Relaxed structures from a DFT study of interstitial O near the interface of Al2O3 on 4H-SiC(0001)

They can include metastable forms and reference structures, such as a clean host or a free molecule. Learned potentials proposed many of the starting structures, and made any amorphous part.

A periodic cell (Al50C75H4O82Si75, charge -1, net moment 1 μB), relaxed in r2SCAN:
286
Lattice="11.0974 0 0 -0.4268 11.0892 0 0.2194 0.2714 24.2736" pbc="T T T"
C 8.147 0.767 0.112
C 10.3 3.035 0.167
C 7.294 3.728 0.209
C 4.267 4.414 0.176
C 6.471 6.645 0.232
C 3.412 7.497 0.234
C 0.404 8.149 0.171
C 5.557 9.61 0.181
C -0.409 11.067 0.153
C 5.15 1.491 0.313
C 1.278 5.178 0.34
C 8.644 8.864 0.308
C 2.561 10.444 0.258
C 2.198 2.293 0.357
C 9.434 5.946 0.418
Si 4.718 6.167 0.748
Si 6.455 0.243 0.797
Si 0.423 1.799 0.807
Si 8.582 2.497 0.767
Si 5.588 3.246 0.831
Si 1.684 6.967 0.814
Si 6.824 8.39 0.834
Si 0.855 9.833 0.837
Si 7.71 5.425 0.899
Si 3.892 9.182 0.882
Si 8.942 10.685 0.872
Si 3.467 1.035 0.971
Si 2.621 4.017 0.988
Si 10.685 4.696 1.002
Si 9.906 7.652 0.996
C 6.447 0.273 2.725
C 0.465 1.75 2.724
C 8.581 2.495 2.712
C 5.584 3.243 2.745
C 4.713 6.203 2.699
C 1.733 6.932 2.743
C 6.873 8.414 2.738
C 0.886 9.89 2.743
C 3.453 1.026 2.818
C 2.6 3.99 2.836
C 10.7 4.703 2.849
C 7.713 5.447 2.788
C 9.867 7.67 2.848
C 3.866 9.178 2.766
C 8.997 10.639 2.753
Si 1.736 0.522 3.392
Si 9.848 1.28 3.381
Si 6.873 2.005 3.358
Si 3.895 2.759 3.424
Si 0.89 3.473 3.425
Si 8.98 4.208 3.417
Si 5.997 4.972 3.38
Si 3.026 5.729 3.399
Si 0.048 6.439 3.443
Si 8.14 7.176 3.408
Si 5.153 7.921 3.365
Si 2.163 8.659 3.387
Si 10.282 9.408 3.407
Si 7.286 10.14 3.385
Si 4.322 10.883 3.408
C 1.743 0.532 5.288
C 9.857 1.279 5.285
C 6.869 2.009 5.272
C 3.889 2.754 5.309
C 0.896 3.48 5.31
C 8.993 4.222 5.309
C 6.004 4.977 5.282
C 3.028 5.721 5.297
C 0.045 6.445 5.325
C 8.143 7.191 5.3
C 5.158 7.929 5.276
C 2.171 8.665 5.289
C 10.285 9.418 5.297
C 7.296 10.143 5.284
C 4.313 10.885 5.299
Si 6.446 0.286 5.919
Si 3.455 1.027 5.92
Si 0.468 1.761 5.927
Si 8.568 2.499 5.924
Si 5.599 3.25 5.915
Si 2.606 3.99 5.923
Si 10.708 4.716 5.934
Si 7.714 5.465 5.918
Si 4.735 6.21 5.922
Si 1.751 6.944 5.936
Si 9.855 7.689 5.923
Si 6.865 8.422 5.923
Si 3.88 9.16 5.922
Si 0.896 9.898 5.924
Si 9 10.644 5.918
C 6.44 0.283 7.808
C 3.457 1.034 7.806
C 0.476 1.766 7.812
C 8.567 2.5 7.816
C 5.605 3.258 7.802
C 2.608 3.993 7.809
C 10.712 4.722 7.818
C 7.729 5.475 7.798
C 4.74 6.216 7.811
C 1.752 6.944 7.821
C 9.859 7.701 7.802
C 6.867 8.427 7.814
C 3.877 9.167 7.82
C 0.903 9.898 7.81
C 9.002 10.649 7.804
Si 5.17 1.53 8.43
Si 2.188 2.27 8.446
Si 10.278 2.989 8.439
Si 7.309 3.765 8.449
Si 4.32 4.488 8.435
Si 9.434 5.979 8.436
Si 10.718 11.126 8.434
Si 8.137 0.771 8.456
Si 1.327 5.219 8.452
Si 6.454 6.698 8.456
Si 3.456 7.442 8.459
Si 0.469 8.174 8.453
Si 8.575 8.928 8.453
Si 5.586 9.648 8.468
Si 2.602 10.409 8.462
C 5.175 1.548 10.301
C 10.266 2.979 10.322
C 4.324 4.487 10.327
C 9.454 6.002 10.302
C 6.465 6.697 10.341
C 0.478 8.173 10.344
C 8.576 8.944 10.343
C 10.726 11.124 10.313
C 8.119 0.76 10.365
C 2.198 2.286 10.353
C 7.324 3.79 10.357
C 1.329 5.212 10.351
C 3.447 7.44 10.357
C 5.573 9.637 10.372
C 2.6 10.43 10.374
Si 0.481 1.764 10.912
Si 8.543 2.494 10.906
Si 5.624 3.269 10.91
Si 10.693 4.73 10.923
Si 4.759 6.216 10.949
Si 9.022 10.66 10.949
Si 6.385 0.275 10.999
Si 3.487 1.079 10.984
Si 2.62 4.011 10.95
Si 7.788 5.533 11.024
Si 1.737 6.929 10.979
Si 9.861 7.718 10.974
Si 6.872 8.414 11.01
Si 3.859 9.16 10.974
Si 0.891 9.893 10.972
H 0.534 1.698 12.382
H 4.736 6.19 12.437
O 10.604 4.703 12.5
O 6.123 0.281 12.611
O 8.39 2.42 12.557
O 5.626 3.236 12.577
O 2.772 4.041 12.626
O 1.784 6.917 12.633
O 9.762 7.892 12.625
O 6.924 8.27 12.605
O 3.695 9.25 12.628
O 0.821 9.731 12.62
O 9.221 10.781 12.61
O 3.635 1.204 12.655
O 8.019 5.683 12.652
Al 4.193 10.832 13.528
Al 4.055 2.981 13.552
Al 9.364 4.184 13.636
Al 8.12 7.406 13.585
Al 2.066 8.556 13.703
Al 10.141 9.435 13.729
Al 9.476 1.128 13.767
Al 6.886 2.442 13.805
O 10.325 2.661 14.042
Al 2.505 5.439 13.965
O 7.894 1.056 14.592
O 5.178 2.069 14.646
O 7.769 3.812 14.586
O 8.717 8.863 14.617
O 2.714 10.191 14.623
O 3.946 4.455 14.71
O 2.88 7.105 14.687
O 1.883 1.588 14.902
O 0.48 9.038 14.857
O 10.148 11.233 14.897
O 1.233 4.537 14.964
O 9.766 5.307 14.966
Al 0.654 2.804 15.07
Al 1.085 10.953 15.108
O 7.596 6.821 15.24
O 5.071 10.577 15.161
Al 7.985 5.167 15.756
Al 6.645 11.171 15.767
Al 0.077 5.475 16.03
Al 8.151 8.373 16.247
Al 3.736 9.754 16.246
Al 4.81 1.419 16.253
Al 4.524 4.497 16.387
O 0.947 6.886 16.531
Al 2.875 7.221 16.45
O 10.75 2.402 16.562
Al 10.467 0.638 16.695
O 6.33 4.483 16.742
Al 0.444 8.611 16.744
O 2.293 8.864 16.783
O 7.23 9.882 16.771
O 6.484 1.427 16.887
O 4.548 8.095 16.865
O 0.48 10.757 16.858
O 4.215 2.887 17.116
O 3.518 11.279 17.112
O 3.315 5.604 17.215
O 9.716 8.532 17.191
O 9.116 5.213 17.254
O 0.486 4.632 17.635
Al 6.819 3.01 17.715
O 7.328 7.443 17.736
Al 10.101 3.589 17.822
O 9.218 0.425 17.921
O 8.473 2.918 18.197
Al 5.687 7.91 18.21
Al 2.003 5.162 18.411
Al 8.695 6.517 18.367
Al 1.194 10.841 18.536
O 1.918 1.498 18.612
Al 3.464 2.25 18.582
O 0.648 8.797 18.615
Al 7.292 10.497 18.565
O 5.631 9.617 18.877
Al 10.034 9.048 19.168
Al 9.113 1.59 19.35
O 10.591 2.668 19.297
O 2.608 3.711 19.271
O 6.096 3.506 19.364
O 2.562 10.141 19.43
O 4.661 1.239 19.499
O 5.415 6.505 19.501
O 9.837 7.22 19.475
O 10.778 10.871 19.457
O 7.334 0.944 19.612
O 8.277 9.429 19.605
Al 4.263 10.524 19.574
O 8.154 5.486 19.729
O 1.795 6.427 19.682
Al 1.897 8.348 19.769
Al 1.158 2.664 19.889
Al 6.487 5.139 19.924
Al 6 2.036 20.434
O 3.536 8.226 20.458
Al 9.44 6.213 20.919
Al 4.458 6.919 21
O 9.587 1.073 21.147
O 0.785 4.068 21.113
O 1.527 1.359 21.173
O 10.173 9.363 21.188
Al 10.724 11.221 21.213
Al 1.538 5.712 21.367
Al 8.431 9.121 21.391
O 4.497 10.383 21.41
O 1.428 8.883 21.485
O 4.474 2.574 21.63
O 3.471 5.522 21.623
O 11.031 6.686 21.748
O 8.28 7.331 21.713
O 7.222 2.341 21.836
O 6.467 5.143 21.783
O 5.75 7.888 21.854
O 9.273 4.618 21.993
Al 3.037 9.364 21.953
O 7.245 10.331 21.985
Al 3.041 1.449 22.083
Al 8.274 0.913 22.326
Al 7.673 3.944 22.507
Al 0.001 8.399 22.451
Al 5.708 9.608 22.462
Al 3.962 4.071 22.589
Al 10.903 4.095 22.613
Al 6.871 6.767 22.571
O 2.702 10.947 23.026
O 3.565 8.112 23.09
O 10.819 11.149 23.058
O 2.66 2.793 23.191
O 1.275 5.149 23.193
O 9.191 9.018 23.243
H 5.349 1.76 23.492
H 9.709 6.258 23.604

A periodic cell (Al50C75H4O82Si75), relaxed in HSE06:
286
Lattice="11.0974 0 0 -0.4268 11.0892 0 0.2194 0.2714 24.2736" pbc="T T T"
C 8.17 0.8 0.116
C 10.32 3.088 0.238
C 7.305 3.748 0.216
C 4.263 4.455 0.222
C 6.479 6.657 0.239
C 0.437 8.217 0.206
C 5.589 9.632 0.182
C 0.048 0.093 0.29
C 5.17 1.525 0.33
C 3.429 7.532 0.293
C 8.674 8.913 0.26
C 2.585 10.498 0.258
C 2.195 2.344 0.386
C 1.284 5.248 0.385
C 9.456 5.981 0.432
Si 6.48 0.269 0.808
Si 8.599 2.523 0.795
Si 4.731 6.204 0.791
Si 6.89 8.404 0.801
Si 0.448 1.841 0.897
Si 5.599 3.276 0.856
Si 7.727 5.45 0.911
Si 1.701 7.027 0.875
Si 3.919 9.226 0.903
Si 0.874 9.908 0.879
Si 8.993 10.683 0.858
Si 3.481 1.083 0.984
Si 2.617 4.06 1.033
Si 9.914 7.704 0.988
Si 10.701 4.746 1.068
C 6.467 0.3 2.728
C 8.595 2.523 2.727
C 4.733 6.232 2.721
C 6.903 8.441 2.719
C 3.468 1.064 2.83
C 0.483 1.804 2.788
C 5.599 3.274 2.759
C 7.73 5.472 2.795
C 1.748 6.973 2.781
C 9.881 7.708 2.844
C 3.889 9.215 2.779
C 0.914 9.93 2.773
C 9.018 10.67 2.756
C 2.609 4.028 2.869
C 10.714 4.744 2.895
Si 1.753 0.561 3.419
Si 9.863 1.303 3.397
Si 6.889 2.03 3.367
Si 3.909 2.792 3.441
Si 8.992 4.235 3.436
Si 6.015 5 3.394
Si 3.043 5.765 3.424
Si 8.159 7.206 3.407
Si 5.183 7.955 3.362
Si 2.187 8.697 3.411
Si 10.299 9.444 3.414
Si 7.313 10.164 3.378
Si 4.341 10.917 3.414
Si 0.903 3.511 3.47
Si 0.059 6.483 3.464
C 1.76 0.557 5.306
C 9.868 1.302 5.295
C 6.882 2.031 5.275
C 3.902 2.779 5.321
C 0.91 3.509 5.341
C 9.006 4.245 5.32
C 6.02 4.998 5.29
C 3.045 5.745 5.313
C 0.059 6.473 5.337
C 8.158 7.211 5.298
C 5.177 7.952 5.271
C 2.19 8.689 5.304
C 10.3 9.44 5.301
C 7.31 10.163 5.278
C 4.327 10.91 5.3
Si 6.461 0.305 5.912
Si 3.47 1.049 5.924
Si 0.48 1.782 5.936
Si 8.58 2.522 5.926
Si 5.614 3.271 5.919
Si 2.621 4.013 5.938
Si 10.72 4.742 5.943
Si 7.729 5.487 5.922
Si 4.752 6.233 5.924
Si 1.766 6.966 5.944
Si 9.867 7.711 5.923
Si 6.879 8.443 5.915
Si 3.901 9.182 5.92
Si 0.911 9.919 5.927
Si 9.013 10.664 5.914
C 6.452 0.299 7.797
C 3.47 1.047 7.806
C 0.486 1.777 7.817
C 8.577 2.52 7.813
C 5.617 3.272 7.805
C 2.622 4.006 7.822
C 10.723 4.737 7.822
C 7.74 5.489 7.802
C 4.755 6.227 7.812
C 1.766 6.952 7.825
C 9.87 7.709 7.799
C 6.875 8.44 7.802
C 3.896 9.179 7.815
C 0.915 9.908 7.808
C 9.012 10.662 7.798
Si 8.146 0.79 8.434
Si 5.182 1.542 8.419
Si 2.198 2.278 8.442
Si 10.289 3.003 8.431
Si 4.334 4.499 8.436
Si 9.445 5.987 8.435
Si 6.465 6.713 8.45
Si 3.472 7.453 8.45
Si 0.481 8.181 8.44
Si 8.582 8.934 8.429
Si 2.617 10.415 8.445
Si 10.729 11.133 8.427
Si 7.318 3.779 8.451
Si 1.334 5.226 8.456
Si 5.603 9.666 8.457
C 8.125 0.779 10.329
C 5.182 1.551 10.29
C 2.204 2.28 10.349
C 10.277 2.983 10.308
C 4.335 4.489 10.331
C 9.462 5.996 10.304
C 6.472 6.704 10.333
C 3.463 7.445 10.344
C 0.492 8.164 10.327
C 8.58 8.935 10.303
C 2.616 10.424 10.349
C 10.734 11.116 10.308
C 7.328 3.796 10.366
C 1.331 5.203 10.361
C 5.594 9.656 10.366
Si 3.493 1.065 10.948
Si 0.48 1.76 10.891
Si 8.562 2.5 10.887
Si 5.628 3.265 10.915
Si 2.632 4.003 10.937
Si 10.689 4.721 10.938
Si 4.77 6.221 10.937
Si 9.867 7.717 10.931
Si 3.883 9.167 10.949
Si 0.913 9.881 10.936
Si 9.006 10.651 10.894
Si 6.411 0.299 10.972
Si 7.791 5.54 11.021
Si 1.758 6.92 10.951
Si 6.886 8.419 10.991
H 0.506 1.712 12.366
H 4.741 6.195 12.427
O 8.442 2.432 12.548
O 10.561 4.639 12.519
O 9.089 10.715 12.527
O 6.19 0.374 12.608
O 3.632 1.155 12.626
O 5.617 3.179 12.588
O 2.791 4.01 12.618
O 1.839 6.872 12.61
O 9.773 7.873 12.578
O 6.937 8.279 12.588
O 3.761 9.259 12.602
O 0.894 9.681 12.582
O 8 5.698 12.651
Al 4.034 2.89 13.541
Al 8.139 7.392 13.525
Al 4.256 10.839 13.481
Al 9.35 4.051 13.649
Al 2.044 8.468 13.645
Al 10.205 9.398 13.649
Al 9.576 1.001 13.747
Al 6.908 2.307 13.719
Al 2.556 5.387 13.922
O 10.326 2.577 14.128
O 10.483 11.075 14.41
O 7.968 0.992 14.591
O 5.119 1.9 14.623
O 7.726 3.73 14.568
O 8.77 8.827 14.582
O 2.739 10.132 14.587
O 3.925 4.352 14.73
O 2.891 7.045 14.697
O 0.513 8.736 14.738
O 2 1.635 14.91
O 1.259 4.516 14.942
Al 1.103 11.005 14.85
Al 0.689 2.769 15.065
O 9.752 5.171 15.054
O 5.171 10.426 15.118
O 7.636 6.781 15.225
Al 7.932 5.089 15.703
Al 6.685 11.16 15.77
Al 0.135 5.464 15.95
Al 3.845 9.588 16.051
Al 8.203 8.309 16.163
Al 4.737 1.369 16.254
Al 4.412 4.362 16.422
Al 2.852 7.132 16.452
O 10.915 2.356 16.643
O 0.989 6.858 16.599
Al 0.415 8.598 16.558
O 0.612 10.595 16.592
O 6.195 4.346 16.753
O 4.537 7.948 16.78
O 2.332 8.849 16.816
O 7.413 9.915 16.779
O 6.406 1.372 16.878
O 3.518 11.09 17.027
O 9.748 8.4 17.148
O 4.028 2.746 17.156
O 8.813 5.004 17.316
O 3.23 5.511 17.25
Al 0.248 0.869 17.486
O 0.287 4.701 17.601
Al 6.799 2.939 17.729
O 7.295 7.451 17.727
Al 9.99 3.547 17.753
Al 1.969 10.411 17.86
O 8.468 2.592 18.178
Al 5.58 7.698 18.186
O 1.814 1.047 18.325
Al 1.813 5.205 18.38
Al 8.628 6.421 18.364
Al 7.242 9.894 18.542
O 9.716 11.213 18.525
Al 3.15 2.147 18.576
O 0.648 9.05 18.642
O 5.583 9.373 18.871
Al 10.003 8.905 18.996
O 2.275 3.59 19.169
O 10.597 2.68 19.26
O 2.854 9.938 19.288
O 7.689 0.386 19.406
Al 9.258 1.431 19.372
O 6.072 3.497 19.378
O 9.905 7.09 19.384
O 5.333 6.436 19.523
O 6.352 0.791 19.601
O 8.315 9.102 19.613
O 4.197 1.316 19.743
O 1.704 6.45 19.663
Al 4.444 10.599 19.66
O 8.11 5.503 19.782
Al 1.865 8.448 19.841
Al 6.456 5.122 19.973
Al 0.956 2.896 20.147
Al 5.671 2.209 20.572
O 3.362 8.085 20.689
Al 9.456 6.257 20.936
O 1.466 1.421 21.05
O 10.23 9.677 20.987
Al 4.446 6.886 21.093
O 9.614 1.143 21.187
O 0.668 4.238 21.214
Al 1.514 5.861 21.421
Al 8.545 9.159 21.434
O 4.527 10.297 21.439
Al 11.161 0.261 21.497
O 1.396 9.17 21.51
O 3.405 5.501 21.638
O 4.4 2.693 21.75
O -0.051 6.882 21.737
O 8.317 7.37 21.732
O 7.189 2.344 21.755
O 6.45 5.152 21.802
O 5.759 7.863 21.862
O 7.284 10.345 21.938
O 9.258 4.691 22.028
Al 3.057 9.359 22.046
Al 2.969 1.49 22.093
Al 8.245 0.943 22.367
Al 7.659 3.948 22.519
Al 0.019 8.57 22.516
Al 5.763 9.589 22.486
Al 6.91 6.777 22.589
Al 3.86 4.137 22.708
Al 10.855 4.242 22.767
O 2.772 11.016 23.032
O 9.359 9.146 23.141
O 0.368 0.338 23.152
O 2.545 2.836 23.204
O 1.236 5.288 23.244
O 3.559 8.093 23.162
H 5.363 1.796 23.513
H 9.73 6.302 23.618

A periodic cell (Al50C75H4O82Si75, charge -2), relaxed in HSE06:
286
Lattice="11.0974 0 0 -0.4268 11.0892 0 0.2194 0.2714 24.2736" pbc="T T T"
C 8.181 0.81 0.103
C 10.329 3.154 0.186
C 7.292 3.756 0.221
C 4.261 4.459 0.164
C 6.478 6.676 0.245
C 0.421 8.227 0.212
C 5.584 9.643 0.244
C 0.084 0.13 0.282
C 5.166 1.527 0.326
C 2.239 2.321 0.314
C 3.439 7.568 0.278
C 8.665 8.931 0.276
C 1.302 5.271 0.403
C 9.44 5.997 0.458
C 2.603 10.46 0.461
Si 6.486 0.285 0.798
Si 8.616 2.55 0.756
Si 5.582 3.285 0.829
Si 4.723 6.209 0.751
Si 6.883 8.421 0.813
Si 9.008 10.709 0.823
Si 0.458 1.899 0.851
Si 7.711 5.457 0.91
Si 1.712 7.048 0.865
Si 0.868 9.905 0.938
Si 3.498 1.085 1.024
Si 2.636 4.058 0.973
Si 9.903 7.723 1.003
Si 3.933 9.222 0.985
Si 10.709 4.763 1.059
C 6.471 0.323 2.734
C 8.603 2.543 2.715
C 4.731 6.246 2.711
C 6.906 8.454 2.739
C 9.031 10.692 2.743
C 0.495 1.835 2.767
C 5.595 3.29 2.753
C 2.617 4.035 2.84
C 7.725 5.486 2.802
C 1.756 6.999 2.784
C 3.9 9.218 2.848
C 0.895 9.94 2.823
C 3.476 1.089 2.87
C 10.719 4.768 2.896
C 9.879 7.726 2.861
Si 1.753 0.585 3.42
Si 9.872 1.328 3.376
Si 6.894 2.054 3.353
Si 3.912 2.814 3.444
Si 8.996 4.253 3.426
Si 6.01 5.014 3.384
Si 3.045 5.775 3.404
Si 8.157 7.218 3.412
Si 5.188 7.961 3.38
Si 2.187 8.713 3.434
Si 10.289 9.462 3.432
Si 7.319 10.186 3.368
Si 4.349 10.936 3.43
Si 0.913 3.535 3.455
Si 0.065 6.502 3.461
C 1.757 0.578 5.314
C 9.872 1.323 5.288
C 6.885 2.054 5.272
C 3.904 2.804 5.33
C 0.914 3.53 5.337
C 9.008 4.265 5.319
C 6.019 5.017 5.29
C 3.044 5.761 5.308
C 0.061 6.494 5.341
C 8.16 7.226 5.307
C 5.182 7.962 5.289
C 2.188 8.707 5.325
C 10.292 9.458 5.318
C 7.314 10.184 5.277
C 4.331 10.93 5.317
Si 6.466 0.329 5.908
Si 3.471 1.072 5.924
Si 0.48 1.805 5.932
Si 8.582 2.543 5.919
Si 5.616 3.292 5.918
Si 2.622 4.035 5.938
Si 10.722 4.763 5.939
Si 7.728 5.503 5.921
Si 4.752 6.247 5.925
Si 1.766 6.983 5.947
Si 9.866 7.728 5.928
Si 6.883 8.461 5.916
Si 3.904 9.199 5.925
Si 0.907 9.94 5.932
Si 9.012 10.688 5.915
C 6.455 0.323 7.794
C 3.468 1.069 7.807
C 0.484 1.8 7.817
C 8.576 2.543 7.811
C 5.618 3.294 7.807
C 2.62 4.028 7.826
C 10.722 4.76 7.824
C 7.738 5.509 7.807
C 4.752 6.245 7.815
C 1.764 6.971 7.832
C 9.869 7.728 7.805
C 6.878 8.462 7.803
C 3.897 9.198 7.819
C 0.912 9.929 7.816
C 9.012 10.685 7.802
Si 8.148 0.814 8.433
Si 5.183 1.564 8.416
Si 2.196 2.3 8.443
Si 10.288 3.025 8.429
Si 4.333 4.518 8.441
Si 9.443 6.009 8.442
Si 6.463 6.735 8.448
Si 0.478 8.201 8.447
Si 8.583 8.956 8.434
Si 2.615 10.435 8.445
Si 10.728 11.156 8.432
Si 7.317 3.8 8.458
Si 1.332 5.247 8.463
Si 3.47 7.473 8.453
Si 5.606 9.69 8.452
C 8.127 0.804 10.323
C 5.181 1.574 10.283
C 2.203 2.302 10.349
C 10.275 3.007 10.305
C 4.333 4.511 10.335
C 9.457 6.022 10.313
C 6.465 6.731 10.329
C 3.46 7.467 10.345
C 0.483 8.185 10.335
C 8.578 8.959 10.307
C 2.614 10.444 10.342
C 10.733 11.138 10.315
C 7.325 3.818 10.377
C 1.327 5.226 10.37
C 5.598 9.685 10.352
Si 3.494 1.081 10.941
Si 0.478 1.784 10.893
Si 8.564 2.521 10.894
Si 5.622 3.284 10.928
Si 2.629 4.024 10.945
Si 10.681 4.742 10.942
Si 4.766 6.245 10.938
Si 3.891 9.193 10.942
Si 0.914 9.9 10.945
Si 9.002 10.675 10.902
Si 6.414 0.326 10.964
Si 7.782 5.572 11.03
Si 1.754 6.947 10.962
Si 9.858 7.744 10.954
Si 6.879 8.448 10.989
H 0.497 1.749 12.367
H 4.741 6.219 12.427
O 10.538 4.649 12.519
O 9.069 10.739 12.532
O 6.205 0.414 12.596
O 3.637 1.161 12.607
O 8.459 2.427 12.551
O 5.599 3.186 12.595
O 2.784 4.027 12.622
O 7.965 5.761 12.648
O 1.825 6.904 12.617
O 9.745 7.912 12.602
O 6.916 8.322 12.585
O 3.809 9.286 12.579
O 0.901 9.697 12.581
Al 4.281 10.842 13.478
Al 3.993 2.866 13.558
Al 8.096 7.437 13.557
Al 6.9 2.308 13.719
Al 9.368 4.059 13.688
Al 2.002 8.487 13.676
Al 10.164 9.423 13.695
Al 9.566 1.03 13.757
Al 2.572 5.398 13.949
O 10.336 2.593 14.164
O 10.493 11.11 14.383
O 7.731 3.749 14.537
O 2.727 10.137 14.532
O 7.958 1.003 14.592
O 5.104 1.878 14.613
O 8.701 8.892 14.619
O 3.925 4.343 14.734
O 2.912 7.063 14.694
O 0.469 8.755 14.749
O 2.043 1.686 14.813
Al 1.115 11.052 14.827
O 1.259 4.549 14.933
Al 0.725 2.799 15.074
O 9.753 5.195 15.055
O 5.215 10.355 15.055
O 7.62 6.807 15.229
Al 7.896 5.106 15.707
Al 6.672 11.156 15.776
Al 0.132 5.492 15.959
Al 3.864 9.592 16.005
Al 8.154 8.372 16.237
Al 4.718 1.443 16.275
Al 4.436 4.38 16.429
Al 2.856 7.164 16.458
O 0.995 6.885 16.564
Al 0.399 8.611 16.599
O 0.613 10.678 16.57
O 11.054 2.407 16.671
O 6.233 4.343 16.673
O 2.312 8.882 16.724
O 6.382 1.373 16.844
O 4.534 8.009 16.835
O 7.39 10.007 16.894
O 3.495 11.119 16.875
O 9.724 8.417 17.142
O 4.03 2.793 17.199
O 3.252 5.532 17.219
O 8.818 5.026 17.3
Al 0.323 0.939 17.557
Al 6.9 2.918 17.648
O 0.31 4.744 17.603
Al 10.014 3.576 17.735
O 7.274 7.453 17.713
Al 2.005 10.485 17.731
O 8.574 2.527 17.9
Al 5.614 7.806 18.244
O 1.928 1.07 18.339
Al 1.864 5.195 18.378
Al 8.553 6.399 18.361
O 10.227 0.224 18.591
O 0.597 8.983 18.596
Al 3.262 2.155 18.712
Al 7.172 10.301 18.7
O 5.599 9.489 18.941
Al 9.956 8.855 19
O 2.807 9.88 19.091
O 2.282 3.6 19.178
O 10.456 2.842 19.334
O 6.238 3.446 19.254
Al 9.186 1.456 19.39
O 9.799 7.08 19.405
O 7.464 0.801 19.476
O 4.592 1.188 19.538
O 5.314 6.463 19.517
O 1.789 6.51 19.565
O 8.3 9.312 19.602
Al 1.903 8.381 19.738
O 7.999 5.49 19.751
Al 4.288 10.404 19.784
Al 6.351 5.064 19.999
Al 0.858 3.101 20.175
Al 5.857 2.163 20.478
O 3.528 8.34 20.548
Al 9.268 6.185 20.918
O 10.303 9.427 21.039
O 1.168 1.684 21.061
Al 4.413 6.995 21.056
O 9.628 0.886 21.166
O 0.679 4.492 21.162
O 1.565 10.579 21.333
Al 10.862 11.184 21.3
O 4.726 3.13 21.412
Al 8.5 9.181 21.429
Al 1.511 6.143 21.453
O 4.461 10.418 21.53
O 1.467 8.073 21.597
O 3.387 5.667 21.657
O 8.225 7.407 21.683
O 7.251 2.286 21.757
O 6.465 5.187 21.819
O 10.715 6.604 21.924
O 5.722 7.881 21.878
O 9.139 4.616 21.98
Al 2.811 9.437 22.046
O 7.2 10.29 21.996
Al 8.261 0.868 22.323
Al 2.184 1.009 22.393
Al 7.586 3.91 22.517
Al 3.897 4.133 22.536
Al -0.094 8.344 22.5
Al 6.864 6.793 22.582
Al 5.615 9.575 22.551
Al 10.808 4.552 22.686
O 0.526 0.523 23.123
O 2.713 2.653 23.119
O 3.657 8.31 23.183
O 9.332 9.14 23.158
O 1.31 5.347 23.261
O 2.778 10.902 23.309
H 5.279 1.787 23.508
H 9.669 6.335 23.643
